[r²SCAN+rVV10] clean 2×1-reconstructed Si(001) surface, gain peak (mostly the Si-H stretch of SiH3 bonded to Si; the highest in wavenumber of 3 such) in the infrared difference spectrum (after less before, reacting groups only, field normal to the surface, 20 cm-1 line width) of the step Si2H6(g) → Si2H5* + H* (at neighbouring atoms of two dimers in one row (bare Si and bare Ge)), supercell cross-section 2.4 nm² (remark: not checked against measurements; the product may have lower forms): infrared intensity gained (per cell, as that of one line of the same height) = 51 km/mol